First-principles data

compound & case & method & Ta-C distance (bond that the reaction breaks) [Å] & Ta-C Mayer bond order (bond that the reaction breaks) & Al-Cl distance (bond that the reaction breaks) [Å] & Al-Cl Mayer bond order (bond that the reaction breaks) & Ta-Cl distance (bond that the reaction forms) [Å] & Ta-Cl Mayer bond order (bond that the reaction forms) \\
\hline
intermediate of the gas-phase ligand exchange TaCp(CO)4 + AlCl3 → TaCl(CO)4 + AlCpCl2 & singlet, with both the old and the new bonds & ωB97X-D3(BJ) & 2.70 & 0.48 & 2.19 & 0.88 & 2.60 & 0.41 \\